DFT results

Formula	Space group	Functional	Result
Ni8OSe15	Cm	DFT-r2SCAN	calculated density 6.34 g/cc; energy relative to competing phases 70 meV per atom; cohesive energy per atom 3.56 eV atom⁻¹
LiFe7Co16Sn7P	I4mm	DFT-r2SCAN	calculated density 8.90 g/cc; energy relative to competing phases 86 meV per atom; cohesive energy per atom 4.33 eV atom⁻¹; DOS at EF 0.13 per eV per atom